DFT results

PBEsol predicts that Zr₃Ti₃Sn₂Pb (space group P6̄2m) has a lowest optical phonon frequency at Γ (imaginary shown as negative) of 88.37 cm-1.
PBEsol gives Ta₃CaN (space group Cmcm) a lowest optical phonon frequency at Γ (imaginary shown as negative) of 46.06 cm-1.
PBEsol gives HfOS (space group P2₁3) a lowest optical phonon frequency at Γ (imaginary shown as negative) of 104.0 cm-1, an ε∞ (isotropic average) of 7.332, a n∞ (orientational average) of 2.708 and a refractive index difference ne − no of 0.000.
HISS predicts that HfAuSi₂ (space group P4/nmm) has a lowest optical phonon frequency at Γ (imaginary shown as negative) of -42.18 cm-1.
HSE06 predicts that Ba2Pd6SiAs (space group R-3m) has a lowest optical phonon frequency at Γ (imaginary shown as negative) of 54.42 cm-1.
PET-OMAD-S (machine-learned potential) gives Sc₅Al₃C (space group P6₃/mcm) a lowest optical phonon frequency at Γ (imaginary shown as negative) of -89.82 cm-1.
PBEsol gives LuAsSb (space group P4/nmm) a lowest optical phonon frequency at Γ (imaginary shown as negative) of 35.72 cm-1.
MACE-MPA-0 (machine-learned potential) gives Pb₂ZnWO₆ (space group I4/m) a lowest optical phonon frequency at Γ (imaginary shown as negative) of -62.32 cm-1.
PBEsol gives B4P3As (space group P3m1) (+2.4% shear strain between [11-20] and [1-100]) a lowest optical phonon frequency at Γ (imaginary shown as negative) of 130.5 cm-1, an ε∞ (isotropic average) of 9.411 and a n∞ (orientational average) of 3.068.
rVV10 gives C₆H₄N₂Se (space group P2₁/c) (P = 6 GPa) a lowest optical phonon frequency at Γ (imaginary shown as negative) of 43.68 cm-1.
optB88-vdW gives tetragonal CsO2 (space group I4/mmm) (+2.4% biaxial strain in the (001) plane, other dimensions held) a lowest optical phonon frequency at Γ (imaginary shown as negative) of 119.4 cm-1.
PET-OMat-S (machine-learned potential) predicts that Ba₂Hf₁₃O₂₂ (space group Cmce) has a lowest optical phonon frequency at Γ (imaginary shown as negative) of -47.35 cm-1.